Simulation summary

HfZrN2O (I4mm); RPA@r²SCAN; energy of mixing from Zr2N2O and Hf2N2O in the I4/mmm structure 0.437 meV/atom